Simulation summary

LAK on r2SCAN geometries gives an O atom (bonded to 2 Ga and 2 Zn; 2.56 Å from the defect) at interstitial H (charge -1; as a hydroxyl; nearest metals Ga at 2.3 Å, Ga at 2.4 Å, Ga at 2.6 Å, Ga at 2.7 Å and Ga at 2.8 Å) in amorphous In-Ga-Zn oxide (In:Ga:Zn = 1:4:1) (remark: such values missed their lab check; a learned potential made the glass; metals trap two of the electrons, and in HSE06 such forms are almost never as stable as charge +1; includes a lasting rearrangement of the glass) a quadrupole coupling C_Q of ¹⁷O of -4.88 MHz.
r2SCAN with semicore states gives an O atom (bonded to 1 Ga and 2 Zn at 1.83 to 2.02 Å) in a-In–Ga–Zn–O with cation ratio In:Ga:Zn = 1:3:6 (defect-free, quenched sample 6) (remark: such values missed their lab check; a learned potential made the glass) a quadrupole coupling C_Q of ¹⁷O of 4.98 MHz.
LAK on r2SCAN geometries gives an O atom (bonded to 2 Ga and 1 Zn; 3.04 Å from the defect) at interstitial H (charge -1; as H on metal; nearest metals Ga at 1.6 Å, In at 2.1 Å, Zn at 2.9 Å, Zn at 3.4 Å and Zn at 3.4 Å) in amorphous In-Ga-Zn oxide (In:Ga:Zn = 1:2:1) (remark: such values missed their lab check; a learned potential made the glass; usually not the lowest form at this charge; includes a lasting rearrangement of the glass) a quadrupole coupling C_Q of ¹⁷O of 5.45 MHz.
DFT-r2SCAN predicts that an O atom (bonded to 3 In and 1 Zn; 3.78 Å from the defect) at interstitial H (charge -1; as H on metal; nearest metals Zn at 1.6 Å, Zn at 1.7 Å, Zn at 2.7 Å, In at 2.9 Å and Zn at 3.2 Å) in amorphous In-Zn oxide (In:Zn = 1:3) (remark: such values missed their lab check; a learned potential made the glass; usually not the lowest form at this charge; includes a lasting rearrangement of the glass) has a quadrupole coupling C_Q of ¹⁷O of 2.23 MHz and a field-gradient asymmetry η of 0.78.